Y11Sb5O28 [Pm], temperature: 300 / self-consistent phonons (a learned potential corrected by r2SCAN, on DFT's structure as the potential relaxed it when warm) / minimum static SCPH frequency in the supercell at 300 K with a machine-learned potential corrected to r2SCAN: -26 cm^-1 / SCPH static frequency of the lowest cell-doubling phonon at 300 K with an r2SCAN-corrected MLIP: -26 cm^-1 / static frequency of the lowest-lying zone-centre optic mode at 300 K by SCPH with an interatomic potential corrected to the r2SCAN level: 56 cm^-1 / static ω of the lowest optical phonon at Γ (if polar, T = 300 K, SCPH, r²SCAN-corrected ML potential): 56 cm^-1 / anharmonicity score σ^A with quantum zero-point fluctuations at 300 K from SCPH using an r2SCAN-corrected machine-learned potential: 0.22 / equilibrium volume at 300 K (SCPH, r2SCAN-corrected MLIP): 13.45 Å³ per atom